- Cu$_{3}$Zr$_{2}$ (I4/mmm, tetragonal): DFT (r2SCAN) (remark: the magnetic order is undecided) net magnetization 0.0 μ_B/atom
- RbH2S3 (C2): r2SCAN+rVV10 density ρ 2.15 g cm⁻³, formation energy with respect to competing phases 86 meV atom⁻¹, cohesive energy per atom 2.89 eV per atom